C substituting for O, with H added, near the a-SiO2/a-InGaZnO4 interface (depth in a-InGaZnO4 = 2.5 Å, relative to interface 2) was studied in TASK (remark: one site in one model; a metastable level in HSE06; the glass itself may hold the carrier; includes a wider rearrangement of the stack; an unsure charge correction; the same calculation in HSE06 missed its lab check), where its transition level above valence band of amorphous InGaZnO4 (+3/+2) equals 1.79 eV.